First-principles data

PBEsol on HSE06 geometries predicts that the Mg$_{Hf}$–F$_{O}$ complex in monoclinic hafnium dioxide (charge 0, spin 1/2, on the O site with 3 Hf at a mean 2.08 Å, about C1 symmetry, nucleus: Hf with 7 O at 2.03 to 2.22 Å, 2.17 Å from the atom with the most spin) (remark: this charge is never the stable one; the isotropic part lacks core polarization) has an isotropic hyperfine coupling constant of ¹⁷⁷Hf of -15.2 MHz and a ¹⁷⁷Hf dipolar HFC A$_{dip}$ (A∥ = A$_{iso}$ + 2A_dip) of -0.49 MHz.
DD-PBE0 on HSE06 geometries predicts that the La$_{Zr}$–La$_{Zr}$ complex in ordered Hf$_{0.5}$Zr$_{0.5}$O$_{2}$ (Pc, #7) (polar orthorhombic phase, Hf and Zr in alternate (001) planes, charge -1, spin 1/2, about C1 symmetry, nucleus: Hf with 7 O at 1.98 to 2.30 Å, 3.97 Å from the atom with the most spin) (remark: this charge is never the stable one; the isotropic part lacks core polarization) has an isotropic hyperfine coupling constant of ¹⁷⁷Hf of 14.5 MHz and a ¹⁷⁷Hf dipolar HFC A$_{dip}$ (A∥ = A$_{iso}$ + 2A_dip) of 5.00 MHz.